r2SCAN meta-GGA predicts that Hf5Ga4 intermetallic (P63/mcm) (fixed Hf5Al4 cell) has a C33 of 181.5 GPa, a C44 of 19.94 GPa, a Poisson's ratio (Voigt–Reuss–Hill average) of 0.351, a polycrystalline longitudinal sound velocity of 3.810 km s⁻¹, a vt (polycrystal) of 1.825 km s⁻¹ and an elastic Debye temperature θD of 228.6 K.